DFT results

compound, space group, theory, result
FrIn3Cl8, No. 164, r2SCAN+rVV10, hole mass (in the ab plane) 3.9 m_e
Rb2Cu(H2P2O7)2·2H2O, P-1, r2SCAN meta-GGA, hole mass (at 9° from [011]) 30 m_e; hole mass (at 12° from [01−1]) 39 m_e
LiSrCoF6, No. 14, r2SCAN+U, hole mass (along b) 41 m_e
Rb4AuH3, No. 47, r2SCAN+rVV10, hole mass (along a) 0.92 m_e; hole mass (along b) 1.4 m_e; hole mass (along c) 2.2 m_e
C16H16N4OS, No. 2, r2SCAN+rVV10, hole mass (at 6° from [110]) 5.8 m_e; hole mass (at 2° from [101]) 15 m_e; hole mass (at 22° from [1−1−1]) 42 m_e
Dy2Te5O13, P-1, r2SCAN+rVV10, hole mass (at 9° from [101]) 1.2 m_e; hole mass (at 9° from the normal to the ac plane) 4.3 m_e; hole mass (at 21° from [10−1]) 5.6 m_e
Li5V2N5, C2/m, r2SCAN meta-GGA, hole mass (along b) 0.53 m_e; hole mass (normal to the ab plane) 1.9 m_e; hole mass (along a) 9.9 m_e
C7H5ClN2O, P21/c, r2SCAN+rVV10, hole mass (along b) 1.7 m_e; hole mass (along [10−1]) 5.2 m_e; hole mass (at 22° from the normal to the bc plane) 27 m_e
Li5CuF8, No. 166, r2SCAN meta-GGA, hole mass (in the ab plane) 5.3 m_e; hole mass (along c) 10 m_e
SrAgHg2F8, I-4m2, r2SCAN meta-GGA, hole mass (in the ab plane) 36 m_e
Ra(IO3)2, No. 15, r2SCAN meta-GGA, hole mass (at 2° from c) 1.1 m_e; hole mass (along b) 7.0 m_e; hole mass (at 2° from the normal to the bc plane) 9.3 m_e
barium stannate (BaSnO3), No. 166, r2SCAN meta-GGA, hole mass (in the ab plane) 1.8 m_e; hole mass (along c) 5.7 m_e